Q: What does TASK give for H_i near the amorphous SiO2/amorphous InGaZnO4 interface, model 2 (4.0 Å deep in the amorphous SiO2 measured from interface #2, number of bonds: 1 to O for charge +1 e, 1 to Si for charge -1 e) (remark: one site in one model; a metastable level in HSE06; the same calculation in HSE06 missed its lab check)?
A: The thermodynamic transition level ε(0/-1) relative to the valence band maximum of amorphous InGaZnO4 is 1.98 eV.